Simulation summary

Q: What does TM give for PbCdSe2 in P3m1 (remark: doubtful: it includes the strain energy of another functional's geometry)?
A: The formation enthalpy is -0.39 eV per atom.

Q: What does DFT-PBEsol give for ScAuSn in Pnma?
A: The formation enthalpy is -0.67 eV per atom.